Computed values

Crystal; Space group; Case; Functional; Remark; low-field ordinary Hall constant at 295 K for a field applied along the a direction (positive if hole-like) [×10⁻¹⁰ m³/C]; low-field ordinary RH (295 K, H ∥ c) [×10⁻¹⁰ m³/C]; Directional mean of the ordinary Hall coefficient for ωcτ ≪ 1 at 295 K (RH < 0 for electrons) [×10⁻¹⁰ m³/C]
ScCu2; I4/mmm, No. 139; r2SCAN structure; HSE06 + Boltzmann transport with a constant mean free path; the same calculation in r2SCAN missed its lab check; -1.33; 2.51; -0.051